First-principles data

According to OFR2, tetragonal MgZnS2 in I-42d, #122 has an E − E(R3m) of -6.53 meV atom⁻¹. According to HSE, GaAlP2 in I-42d (remark: doubtful: it includes the strain energy of another functional's geometry) has an E − E(R3m) of 1.22 meV atom⁻¹. At the DFT-LDA level, hexagonal AlTe in P6_3/mmc, #194 (remark: doubtful: it includes the strain energy of another functional's geometry) shows an E − E(R3m) of 203.7 meV atom⁻¹. According to r2SCAN+rVV10, GeTe in Pnma has an E − E(R3m) of 20.89 meV atom⁻¹. According to r²SCAN, MgTe in Fm-3m has an E − E(R3m) of 74.93 meV atom⁻¹. According to r²SCAN, orthorhombic ZnHOF in Pmn2_1, #31 has an E − E(R3m) of -8.63 meV atom⁻¹. At the PET-OMat-S+D3(BJ) (machine-learned potential) level, Te2Se in Pnnm shows an E − E(R3m) of 69.17 meV atom⁻¹.